Calculated properties

ordered BiSbS1.5Te1.5, Cl_S defect (next to 3 Sb) in a sheet, 1 in every 6 substituted / PBE+D3(BJ) / work function φ: 4.42 eV
La4Ti3O12 [R-3], neutral Ti-on-La antisite (9-fold site), 38-atom cell, from the pure elements / SevenNet-0+D3(BJ) (machine-learned potential) / ΔE_f: 3.12 eV
ordered Sc0.75In0.25N [C2/m, #12] / DFT-PBE / smallest interatomic separation: 2.217 Å
ordered W0.75Mo0.25S1.5Se0.5 [Cm, #8] / HSE06@PBE / theoretical band-gap energy: 1.29 eV
MgAl5 [P2/m, #10] / DFT-r2SCAN / DOS within ~0.4 eV of E_F: 0.360 states/eV per atom
TlGaSSe [P3m1], I substituting for Se (next to 3 Ga), 1 in 8 / MACE-MPA-0+D3(BJ) (machine-learned potential) / substitution energy E_sub: 0.08 eV
ordered Sb2Se0.5S1.5Te [Pm, #6] / DFT (LDA) (remark: doubtful: the gap is so narrow that the bands may be inverted) / electron band mass: 0.14 m_0
TaVH [Cm, #8], (010) face, 4.8 Å thick layer / PET-OMAD-S (machine-learned potential) / γ_surf: 2.49 J/m²
ScAsSe2Te [R3m, #160], 2D slab, 1 monolayer / PBE+D3(BJ) (remark: doubtful) / electron affinity χ: 5.06 eV
Pt2NiCu9 [P4/mmm, #123], Au_Cu defect (site 4 of 4), 5.56% Au substitution / DFT (LDA) (remark: doubtful) / DOS within ~0.4 eV of E_F: 0.442 states/eV per atom
FeCoNi [Imm2, #44] / DFT-PBEsol / unit-cell edge length a: 2.445 Å / b: 3.515 Å / cell length c: 7.457 Å / crystallographic density D_x: 8.991 g/cm^3 / average nearest-neighbor distance ⟨d_NN⟩: 2.445 Å / smallest interatomic separation: 2.445 Å
ordered Sc0.75Al0.25N [C2/m, #12] / DFT-r2SCAN (remark: doubtful: it includes the strain energy of another functional's geometry) / heat of formation: -1.93 eV per atom